| Crystal | Space group | System | Functional | Remark | Result |
|---|---|---|---|---|---|
| Sc₄TiN₅ (scandium titanium nitride) | #139 | - | r2SCAN meta-GGA | - | density of electronic states g(E) within roughly 0.2 eV on either side of the Fermi level 0.154 states/eV per atom |
| Ru₅Co intermetallic | #155 | (101̄0) surface, d_slab = 8.0 Å | HSE06 hybrid DFT | - | density of electronic states g(E) within roughly 0.2 eV on either side of the Fermi level 0.549 states/eV per atom; spin polarization near the Fermi level 4.97 %; largest on-site spin moment 2.347 Bohr magnetons |
| TaRu₅Si₄ (tantalum ruthenium silicide) | #123 | (101) surface, d_slab = 5.7 Å | HSE06 hybrid DFT | - | density of electronic states g(E) within roughly 0.2 eV on either side of the Fermi level 0.352 states/eV per atom |
| Nb₅Mn intermetallic | #123 | (110) surface, d_slab = 9.0 Å | HSE06 hybrid DFT | - | density of electronic states g(E) within roughly 0.2 eV on either side of the Fermi level 0.818 states/eV per atom |
| BaPt₄Si₄ (barium platinum silicide) | #87 | (100) surface, d_slab = 4.2 Å | r2SCAN meta-GGA | - | density of electronic states g(E) within roughly 0.2 eV on either side of the Fermi level 0.532 states/eV per atom |
| Hf₃ZrN₃ (hafnium zirconium nitride) | #160 | - | r2SCAN meta-GGA | doubtful: the average over energy may be far from the value at the Fermi level itself, and can even change the other way | density of electronic states g(E) within roughly 0.2 eV on either side of the Fermi level 0.570 states/eV per atom |
| ScSbSe | P4/nmm | (110) surface, 5.4 Å film | GGA-PBEsol | doubtful | density of electronic states g(E) within roughly 0.2 eV on either side of the Fermi level 0.550 states/eV per atom |
| Ca₂AgIn intermetallic | #51 | (001) surface, d_slab = 10.5 Å | GGA-PBEsol | doubtful | density of electronic states g(E) within roughly 0.2 eV on either side of the Fermi level 0.808 states/eV per atom |
| Y3NiIn2Ga3 | P-62m | (10-10) surface, 6.1 Å film | BEEF-vdW | - | density of electronic states g(E) within roughly 0.2 eV on either side of the Fermi level 0.882 states/eV per atom |
| VNi₃ intermetallic | #194 | (0001) surface, d_slab = 8.2 Å | HSE06 hybrid DFT | - | density of electronic states g(E) within roughly 0.2 eV on either side of the Fermi level 0.422 states/eV per atom |
| Sc₄IrCu₂Zn intermetallic | #166 | (101̄0) surface, d_slab = 6.6 Å | r2SCAN+D3(BJ)-ATM | - | density of electronic states g(E) within roughly 0.2 eV on either side of the Fermi level 0.723 states/eV per atom |
| LaPt | Cmcm | (100) surface, 5.9 Å film | r2SCAN meta-GGA | - | density of electronic states g(E) within roughly 0.2 eV on either side of the Fermi level 0.522 states/eV per atom |
| HfNb₂Si₂ (hafnium niobium silicide) | #127 | - | DFT-LDA | - | density of electronic states g(E) within roughly 0.2 eV on either side of the Fermi level 0.235 states/eV per atom |
| LaRu₂Ge₂ (lanthanum ruthenium germanide) | #139 | (100) surface, d_slab = 6.4 Å | HSE06 hybrid DFT | - | density of electronic states g(E) within roughly 0.2 eV on either side of the Fermi level 0.480 states/eV per atom |
| AgCu₃Al₃ intermetallic | #160 | (112̄0) surface, d_slab = 4.1 Å | HSE06 hybrid DFT | doubtful: the cells may differ in a second way, such as a distortion that only some of them made, so their differences needn't come from the stated change | density of electronic states g(E) within roughly 0.2 eV on either side of the Fermi level 0.272 states/eV per atom |
| (100) lanthanum monogermanide surface | #63 | d_slab = 4.5 Å | r2SCAN meta-GGA | - | density of electronic states g(E) within roughly 0.2 eV on either side of the Fermi level 0.563 states/eV per atom |
| MgIn₂Ga intermetallic | #119 | - | GGA-PBEsol | - | density of electronic states g(E) within roughly 0.2 eV on either side of the Fermi level 0.382 states/eV per atom; average vF 12.55 10⁵ m/s; isotropic shear modulus μ (Hill approximation) 9.66 GPa; Hill Young's modulus EH 27.15 GPa; elastic stiffness constant C11 57.36 GPa; elastic stiffness constant C12 45.08 GPa |
| zirconium ditelluride | #166 | 2D form, layer count 2 | HSE06+D3(BJ) | - | density of electronic states g(E) within roughly 0.2 eV on either side of the Fermi level 0.151 states/eV per atom |
| tetragonal SFMO | #87 | - | DFT-LDA | - | density of electronic states g(E) within roughly 0.2 eV on either side of the Fermi level 0.181 states/eV per atom; spin polarization near the Fermi level -97.91 %; largest on-site spin moment 3.685 Bohr magnetons |
| Hf₆ZnSn₂ intermetallic | #189 | (101̄0) surface, d_slab = 13.2 Å | HISS | - | density of electronic states g(E) within roughly 0.2 eV on either side of the Fermi level 0.649 states/eV per atom |
| Pt2Ni3 | I4/mmm | (110) surface, 3.8 Å film | HSE06 hybrid DFT | doubtful: the cells may be in different spin or electronic states, so their differences needn't come from the stated change | density of electronic states g(E) within roughly 0.2 eV on either side of the Fermi level 0.332 states/eV per atom; spin polarization near the Fermi level -36.01 %; largest on-site spin moment 1.313 Bohr magnetons |
| Mg₇In₂ intermetallic | #162 | (112̄0) surface, d_slab = 5.5 Å | HSE06 hybrid DFT | doubtful: the cells may differ in a second way, such as a distortion that only some of them made, so their differences needn't come from the stated change | density of electronic states g(E) within roughly 0.2 eV on either side of the Fermi level 0.306 states/eV per atom |
| V5Cr4 | I4/mmm | (110) surface, 12.3 Å film | MGGAC | - | density of electronic states g(E) within roughly 0.2 eV on either side of the Fermi level 0.984 states/eV per atom |
| TiTaSn intermetallic | #139 | (001) surface, d_slab = 14.6 Å | rVV10 | - | density of electronic states g(E) within roughly 0.2 eV on either side of the Fermi level 0.619 states/eV per atom |
| SrSn₂Ge₂ (strontium tin germanide) | - | slab cut parallel to the (112̄0) plane, thickness ≈ 10 Å, indices referred to the ordered cell, Pb substituted for the outermost Sn | SOGGA | - | density of electronic states g(E) within roughly 0.2 eV on either side of the Fermi level 0.533 states/eV per atom |
| RhPt4 | I4/m | - | r2SCAN meta-GGA | - | density of electronic states g(E) within roughly 0.2 eV on either side of the Fermi level 1.801 states/eV per atom |
| MgYGe (magnesium yttrium germanide) | #139 | - | AM05 | - | density of electronic states g(E) within roughly 0.2 eV on either side of the Fermi level 0.339 states/eV per atom; isotropic shear modulus μ (Hill approximation) 53.79 GPa; Hill Young's modulus EH 128.5 GPa; elastic stiffness constant C11 132.3 GPa; elastic stiffness constant C12 59.54 GPa; elastic stiffness constant C13 21.89 GPa |
| (110) L21 AlNi₂V surface | - | d_slab = 8.1 Å | mBEEF | - | density of electronic states g(E) within roughly 0.2 eV on either side of the Fermi level 0.937 states/eV per atom |
| Ta₄Nb₄Mo intermetallic | #139 | - | rev-vdW-DF2 | - | density of electronic states g(E) within roughly 0.2 eV on either side of the Fermi level 1.243 states/eV per atom |
| CrPt₅ intermetallic | - | slab cut parallel to the (010) plane, ~12 Å thick, outermost Pt replaced by Au | HSE06 hybrid DFT | - | density of electronic states g(E) within roughly 0.2 eV on either side of the Fermi level 0.426 states/eV per atom; spin polarization near the Fermi level 55.26 %; largest on-site spin moment 3.609 Bohr magnetons |
| SnHfS₂Te₂ | #10 | 2D form, layer count 2 | rev-vdW-DF2 | - | density of electronic states g(E) within roughly 0.2 eV on either side of the Fermi level 0.171 states/eV per atom |
| La2CuSi | R3m | (11-20) surface, 4.2 Å film | HSE06 hybrid DFT | - | density of electronic states g(E) within roughly 0.2 eV on either side of the Fermi level 0.675 states/eV per atom |